Cu2ZnAl (Pmm2) by r2SCAN meta-GGA -> ħω_p 7.78 eV, root-mean-square Fermi velocity 11.5 ×10⁵ m/s, electrical resistivity times electron MFP 9.59 ×10⁻¹⁶ Ω m², lowest free-carrier plasma energy 7.30 eV, highest plasma frequency ωp in any direction 8.08 eV, product of bulk resistivity and mean free path (ρ0λ) along the optimal axis 9.14 ×10⁻¹⁶ Ω m²
trigonal Br2 P1 Sc2 (P-3m1) by r²SCAN+rVV10 -> ħω_p 3.27 eV, root-mean-square Fermi velocity 5.69 ×10⁵ m/s, electrical resistivity times electron MFP 26.7 ×10⁻¹⁶ Ω m², lowest free-carrier plasma energy 0.51 eV, highest plasma frequency ωp in any direction 3.98 eV, product of bulk resistivity and mean free path (ρ0λ) along the optimal axis 17.9 ×10⁻¹⁶ Ω m²
Nd5Ru19P12 (P-62m) by r2SCAN meta-GGA -> ħω_p 1.98 eV, root-mean-square Fermi velocity 2.30 ×10⁵ m/s, electrical resistivity times electron MFP 30.8 ×10⁻¹⁶ Ω m², lowest free-carrier plasma energy 1.22 eV, highest plasma frequency ωp in any direction 2.96 eV, product of bulk resistivity and mean free path (ρ0λ) along the optimal axis 14.1 ×10⁻¹⁶ Ω m²
orthorhombic Cu4 La3 (Cmcm) by r2SCAN meta-GGA -> ħω_p 2.85 eV, root-mean-square Fermi velocity 2.91 ×10⁵ m/s, electrical resistivity times electron MFP 18.7 ×10⁻¹⁶ Ω m², lowest free-carrier plasma energy 2.79 eV, highest plasma frequency ωp in any direction 2.94 eV, product of bulk resistivity and mean free path (ρ0λ) along the optimal axis 17.9 ×10⁻¹⁶ Ω m²